First-principles data

Task: estimate the DFT-r2SCAN result for an O atom (neighbours In at 2.14 Å (which has 5 O), In at 2.21 Å (6 O), In at 2.37 Å (6 O), In at 2.46 Å (5 O), In at 2.65 Å (4 O); 2.51 Å from the defect) at an O vacancy holding one H (charge 0; as H on metal; the missing O was bonded to 4 In; nearest metals In at 2.4 Å, In at 2.5 Å, In at 2.5 Å, In at 2.5 Å and In at 2.6 Å) in amorphous In$_{2}$O$_{3}$ (a-In$_{2}$O$_{3}$) (remark: a learned potential made the glass; it may ionize in a larger cell; this form is never the stable one in HSE06).
Answer: spin-up minus spin-down s-electron count in the atomic PAW sphere 0.006 electrons and l = 1 projected spin population in the atom's PAW augmentation sphere 0.083 electrons

Task: estimate the LAK on r2SCAN geometries result for an O atom (neighbours Ga at 1.84 Å (which has 3 O), Ga at 1.87 Å (4 O), Ga at 1.94 Å (5 O); 2.93 Å from the defect) at an O vacancy with one H 2.5 Å away (charge 0; as H on metal; the missing O was bonded to 2 Ga and 1 Zn; the metals nearest to the vacant site are Ga at 1.7 Å, Ga at 1.8 Å, Zn at 2.4 Å, Ga at 2.9 Å and Ga at 3.1 Å) in amorphous GaZnO_x (Ga/Zn = 5/1) (remark: a learned potential made the glass; this form is never the stable one in HSE06).
Answer: spin-up minus spin-down s-electron count in the atomic PAW sphere 0.005 electrons and l = 1 projected spin population in the atom's PAW augmentation sphere 0.058 electrons

Task: estimate the LAK on r2SCAN geometries result for an In atom (neighbours O at 2.05, 2.12, 2.14, 2.28 and 2.36 Å; H at 1.99 Å; nearest metal Zn at 2.94 Å; 1.99 Å from the defect) at an O vacancy holding one H (charge 0; as H on metal; the missing O was bonded to 3 In and 1 Zn; nearest metals Zn at 1.8 Å, In at 2.2 Å, In at 2.4 Å, In at 2.4 Å and Ga at 3.7 Å) in amorphous InGaZnO$_{4}$ (a-InGaZnO$_{4}$) (remark: a learned potential made the glass; it may ionize in a larger cell; this form is never the stable one in HSE06).
Answer: spin-up minus spin-down s-electron count in the atomic PAW sphere 0.020 electrons, l = 1 projected spin population in the atom's PAW augmentation sphere 0.020 electrons and d-projected spin population within the atomic PAW sphere 0.005 electrons

Task: estimate the LAK on r2SCAN geometries result for an In atom (neighbours O at 2.05, 2.09, 2.10, 2.18 and 2.24 Å; nearest metal Zn at 2.98 Å; 3.6 Å from the defect) at an O vacancy holding one H (charge 0; as H on metal; the missing O was bonded to 3 In and 1 Zn; nearest metals Zn at 2.3 Å, In at 2.3 Å, In at 2.3 Å, In at 2.6 Å and In at 3.0 Å) in amorphous phase of In-Ga-Zn-O with 1:3:6 cation stoichiometry (remark: a learned potential made the glass; it may ionize in a larger cell; this form is never the stable one in HSE06).
Answer: spin-up minus spin-down s-electron count in the atomic PAW sphere 0.003 electrons, l = 1 projected spin population in the atom's PAW augmentation sphere -0.001 electrons and d-projected spin population within the atomic PAW sphere 0.000 electrons